hexagonal TlYSeTe in P-6m2, #187, (11-20)-oriented surface, 4.2 Å film / HSE06 / specific surface energy: 0.4 J m⁻²